{"compound": "CaO₆PbTi₂", "space_group": "Pmm2", "method": "r2SCAN", "remark": "doubtful", "mh* (harmonic average over directions) [m₀]": 1.396}
{"compound": "BH₂O₃RbZn₂", "space_group": "R32", "method": "r2SCAN", "me* [m₀]": 0.69}